Simulation summary

HfVO4 (I-4m2, #119), started as I-4m2 | revTPSS (remark: doubtful: it includes the strain energy of another functional's geometry) | formation enthalpy -2.82 eV atom⁻¹
Fe4Co3Ni (Cmmm, #65) | DFT-PBE | formation enthalpy -0.03 eV atom⁻¹
Hf2TiVN4 (P4mm) | DFT (r2SCAN) | formation enthalpy -1.77 eV atom⁻¹
MoFe2Al (I4/mmm, #139) | DFT-PBE | formation enthalpy -0.21 eV atom⁻¹
CrMnO4 (Cmmm, #65) | revPBE (remark: doubtful: it includes the strain energy of another functional's geometry) | formation enthalpy -1.55 eV atom⁻¹
LiScSe2 (Imma, #74) | DFT (LDA) | formation enthalpy -1.70 eV atom⁻¹
In2GaAs3 (P3m1, #156), P3m1 order with 33% unlike pairs | PET-OMat-S (machine-learned potential) | formation enthalpy -0.24 eV atom⁻¹
CdSbSnBr (Pmmn, #59) | DFT (r2SCAN) (remark: doubtful: it includes the strain energy of another functional's geometry) | formation enthalpy -0.25 eV atom⁻¹
YRuB (P-62m, #189) | DFT-PBE (remark: doubtful: it includes the strain energy of another functional's geometry) | formation enthalpy -0.23 eV atom⁻¹
NiV2 (Fm-3m) | DFT-PBE | formation enthalpy 0.45 eV atom⁻¹
GdRh3B (Pm-3m, #221) | MACE-MPA-0 (machine-learned potential) | formation enthalpy -0.77 eV atom⁻¹
KLi2AuO2 (P1, #1) | vdW-DF-C09 (remark: doubtful: it relaxed to a cell whose proportions differ from the given one's by over 8%) | formation enthalpy -1.34 eV atom⁻¹